DFT results

| Compound | Space group | Functional | ΔE_f [eV per atom] |
|---|---|---|---|
| tetragonal lutetium tetraboride (LuB₄) | No. 127 | DFT (r2SCAN) | -0.60 |
| cubic NaPdTl₂ | No. 225 | DFT (r2SCAN) | -0.17 |
| tetragonal Pd₄Be₃ | No. 139 | DFT (r2SCAN) | -0.57 |
| trigonal SnCSb | No. 164 | r2SCAN+rVV10 | 0.06 |
| orthorhombic PTeBr₉ | No. 46 | r2SCAN+D4 | -0.38 |
| orthorhombic PTeCl₉ | No. 46 | r2SCAN+D4 | -0.83 |
| orthorhombic KVOF₄ | No. 33 | DFT (r2SCAN) | -3.04 |
| monoclinic yttrium oxysulfate (Y₂O₂(SO₄)) | No. 15 | r2SCAN+D4 | -3.01 |